{"formula": "beta-B2O3", "xc": "r²SCAN+rVV10", "frequency of the lowest Γ-point optical mode [cm-1]": 297, "highest Γ-point phonon frequency including LO–TO splitting [cm-1]": 1537}
{"formula": "RhAsTe", "sg": "P213, #198", "xc": "DFT (r2SCAN)", "remark": "without LO-TO splitting", "highest phonon wavenumber at q = 0 (without LO–TO splitting) [cm-1]": 245}
{"formula": "CaCl2", "sg": "Pa-3, #205", "lab value": "CaCl2 (Pnnm): cohesive energy 290.7 kcal/mol; CaCl2 (hydrophilite, Pnnm): density 2.22 g/cm³ (synthetic)", "xc": "DFT (r2SCAN)", "ρ_calc [g/cm^3]": 2.37, "E_hull (compound itself excluded from the hull) [meV per atom]": 20, "E_coh per atom [eV/atom]": 4.28}
{"formula": "TiNbCCl2", "sg": "P3m1, #156", "xc": "DFT (PBEsol)", "net magnetization [μ_B/atom]": 0.0}